r2SCAN + T-matrix and Boltzmann transport run on cubic BAs in F-43m, interstitial Co, charge +1, 2 unpaired electrons, no free-carrier scattering, 1e20 defects/cm³ (remark: this method missed its lab check on dopants that give free carriers; leaves out scattering by the defect's spin or reorientation) finished: kL (T = 200 K) = 214 W/(m K), kL (T = 400 K) = 124 W/(m K), kL (T = 600 K) = 95.9 W/(m K)
TASK run on V_O + H near the interface of a-HfO₂ on a-SiO₂, at a depth of 2.0 Å in amorphous HfO₂ from interface 1 (remark: one site in one model; the glass itself may hold the carrier; includes a wider rearrangement of the stack; the same calculation in HSE06 missed its lab check) finished: (+1/-1) charge transition level above the VBM of amorphous HfO₂ = 4.41 eV, (-1/-3) charge transition level above the VBM of amorphous HfO₂ = 4.44 eV
LDA run on rutile TiO2 with 1 B for Ti and 1 F for O in 16 formula units, lowest arrangement found, stress-free, space group P1, the ideal rutile cell's axes a ≤ b, single domain at 0 K and fixed strain (remark: the same calculation in r2SCAN+rVV10 missed its lab check; the rutile cell can't hold a distortion that may lower it; the cell is polar, so this may be a frozen ferroelectric's response; undoped rutile TiO2 comes out much too soft) finished: mean static relative permittivity = 113, total (electronic + ionic) dielectric constant along a = 93.0, static dielectric constant along b = 98.8, static permittivity parallel to the c axis = 147
r2SCAN run on GaAl₃P₄ in P4̄3m, gold dopant on a gallium site, ordered alloy (remark: this charge state isn't settled) finished: Bader charge on Au for defect charge state q = +1 = -0.09 e, Bader charge on Au for defect charge state q = 0 = -0.13 e
r2SCAN+rVV10 run on Ge(111) with a monolayer of H (one on each outermost Ge atom), etch step (*Ge)GeF3 + HCl(g) → *GeH + GeClF3(g) (HCl breaking the last Ge-Ge back bond; once the site has reacted with 2 HF), 1.25 nm² supercell (remark: may include the relief of strain in an etched pit) finished: product Ge-H bond length (new bond) = 1.53 Å
LAK on r2SCAN geometries run on amorphous indium gallium zinc oxide with an atomic ratio of In:Ga:Zn = 3:1:1, Zn atom (bonded to 4 O at 1.96 to 2.11 Å), quenched, defect-free, sample ID 7 (remark: such values missed their lab check; a learned potential made the glass) finished: QCC C_Q for Zn-67 = 23.3 MHz
HSE06-D3(BJ)//r2SCAN+rVV10 with a ωB97M-V cluster correction run on α-cristobalite SiO₂(101) with a single-silanol surface concentration of 4.9 × 10¹⁴ cm⁻², reaction O-SiCl3* + H2O + pyridine → O-SiCl2(OH)* + pyridine·HCl (co-reactant's ligand exchange; following O-H* + SiCl4 → O-SiCl3* + HCl; the grafted Si is bonded to one O of the surface), 1.63 nm² surface cell (remark: not checked against measurements) finished: binding energy of both co-adsorbed molecules before reaction, negative if bound = -1.74 eV, overall reaction energy ΔE (isolated reactants → isolated products) = -0.57 eV, E(adsorbed products before desorption) − E(separated reactants) = -2.15 eV, desorption energy of the gaseous byproduct = 1.57 eV
PBEsol ΔSCF on r2SCAN+rVV10 geometries run on Cl-terminated Si₀.₅Ge₀.₅(100)-(2×1) (one Cl per dimer atom), C atom (in C2H5; bonded to 3 H and C) of reacted ZnEt2 (split into C2H5ClZn (with Cl from the slab, on Cl) and C2H5 (on Ge)), θ = 0.82 nm⁻² (remark: not checked against measurements; one random arrangement of the alloy; other products may be lower) finished: shift in C 1s core-electron binding energy from that of C bonded to 3 H and C in gas-phase ZnEt2 = -0.68 eV
rev-vdW-DF2 run on CH₃CH₂I* → C₂H₅* + I*, Rh(111), 2.5 Me-amd nm⁻² precoverage, 1.57 nm² cell, Me-amd: N,N'-dimethylacetamidinate finished: C-I bond length in the transition state (breaking bond) = 2.80 Å, absolute value of the transition-state imaginary frequency, frozen slab = 275 cm⁻¹, net Bader charge of the adsorbate at the transition state = -0.04 e, ZPE(TS) − ZPE(reactant state) = -0.06 eV
ωB97M-V/SMD//B3LYP-D4 run on splitting of the germanium model compound Ge(GeH₃)(OH)F-GeH₃ at the Ge-Ge bond by the HF₂⁻ anion in water, plus 3 explicit H2O, etchant conc. 1 M, proceeding associatively (remark: this method missed its lab check; the vibrations don't confirm a saddle) finished: Gibbs free energy of the first transition state (Ge-F bond formation and 2 H transfers) relative to the separated reactants at 25 °C = 36.5 kJ mol⁻¹
r2SCAN run on tetragonal SrTiO₃, osmium dopant on a titanium site, M_tot = 1 μ_B at q = -1, M_tot = 0 μ_B at q = -2 (remark: depends on the cell's size; may include a distortion of the host itself; such values missed their lab check) finished: emission FWHM at 0 K for hole capture in charge state -2 = 0.41 eV
PBEsol on r2SCAN geometries run on TiC in Fm-3m, Bi migration by the vacancy mechanism, on C's site, paired with a vacancy of C (remark: not checked against measurements) finished: solute–vacancy binding enthalpy at 0 K (positive when the pair is bound) = 0.16 eV